Computed values

Task: estimate the PET-MAD-S 1.6 (machine-learned potential) result for Hf4ZrC4 [I4/m].
Answer: lowest optical phonon at the zone centre (negative if imaginary) 134.9 cm⁻¹